1. Ru (#194), interstitial N paired with Al substituting for Ru, supercell with 96 lattice sites: RPBE on rescaled r²SCAN geometries (remark: not checked against measurements; the interaction reaches far, so further shells and periodic images may matter) binding energy of the lowest-energy configuration found (positive = attractive) 0.350 eV
2. Cu (#225), pair of substitutional Ta and S atoms on the Cu sublattice, 108-site supercell, pair separation 5.06 Å, ideal site separation 5.05 Å, 1 common host neighbor: PBEsol on rescaled r²SCAN geometries (remark: the same calculation in r2SCAN missed its lab check on indium's pairs in Cu and Ag; the interaction reaches far, so further shells and periodic images may matter) Eb (positive if bound) 0.131 eV